First-principles data

1. hexafluoroacetylacetone (enol) adsorbed on hydroxylated β-Ga2O3(010), with 5.8 terminal OH and 5.8 bridging OH per nm², coverage 0.73 × 10¹⁴ cm⁻², molecular state: r2SCAN+rVV10 minimum O-Ga distance between adsorbate O and surface Ga 1.94 angstrom, minimum C-O distance between adsorbate C and surface O 1.42 angstrom, shortest O-H···O hydrogen bond length, from surface H to acceptor O 2.21 angstrom, maximum adsorption-induced C–C bond length change 0.121 angstrom, largest change in d(C–O) from the free to the adsorbed molecule 0.099 angstrom, largest change in d(O–H) from the free to the adsorbed molecule -0.046 angstrom
2. MeOH adsorbed on GaN(0001), with three F for every four top Ga atoms, coverage 0.95 × 10¹⁴ cm⁻², molecular state: r2SCAN+rVV10 (remark: the slab has an unscreened polarization field; a bond of the surface opens) minimum O-Ga distance between adsorbate O and surface Ga 1.92 angstrom, shortest O-H···F hydrogen bond length, from adsorbate H to acceptor F 1.59 angstrom, largest change in d(C–O) from the free to the adsorbed molecule 0.040 angstrom, largest change in d(O–H) from the free to the adsorbed molecule 0.036 angstrom, largest change in d(C–H) from the free to the adsorbed molecule -0.008 angstrom